Calculated properties

rVV10 run on ordered Sn0.5Ge0.5Se0.5Te0.25S0.25 in Pm, 2 + 2 superlattice finished: electron effective mass = 0.24 m_e
DFT-PBEsol run on CuPt-ordered Ga0.5Al0.5As in R3m finished: calculated band gap = 0.6 eV
DFT-PBEsol run on ordered Zr0.5Ti0.5Si in Pmn2_1 finished: formation energy = -0.9 eV/atom
DFT-HSE06 run on cubic perovskite TiBaO3 finished: calculated band gap = 3.2 eV [experimental value: band gap = 3.41 eV (thermal gap from high-temperature equilibrium conductivity (above 600 C), conductivity minimum vs PO2)]
optB86b-vdW run on MoTe2, freestanding sheet, two layers, turned 180°, Te over Te finished: electron affinity = 4.0 eV
DFT-PBE run on LiSbS2 in P4/mmm finished: volume = 20 Å³/atom
DFT-PBEsol run on ordered WHf0.5Ti0.5O4 in Pmmm, 1 + 1 superlattice finished: density of states within about 0.4 eV of the Fermi level = 0.611 states/eV per atom
PET-MAD-S 1.6 (machine-learned potential) run on BiInCuPd in P3m1 finished: elastic constant C44 = 40.01 GPa, highest zone-centre vibration of the computed cell = 199.1 cm⁻¹, Poisson's ratio (Hill average) = 0.385, longitudinal speed of sound in a polycrystal = 3.349 km/s, transverse speed of sound in a polycrystal = 1.450 km/s, elastic Debye temperature = 178.3 K
DFT (LDA) run on ordered SnS0.25Se0.75 in Pm finished: hole mass (harmonic mean over directions) = 0.467 m_e
DFT-PBEsol run on GaAgSTe in P3m1 finished: volume = 21 Å³/atom
rev-vdW-DF2 run on CoO2, sheet, two layers, parallel, O over Co finished: work function = 7.9 eV
DFT-HSE06 run on wurtzite CdS in P63mc finished: calculated band gap = 1.9 eV [experimental value: band gap = 2.5 eV (wurtzite)]